Compound, Symmetry, Theory, Remark, Enthalpy of mixing ΔH_mix from the I4/mmm end members NbGa3 and NbAl3 [meV atom⁻¹]
NbAl2Ga, I-4m2, r2SCAN, doubtful: it includes the strain energy of another functional's geometry, 6.509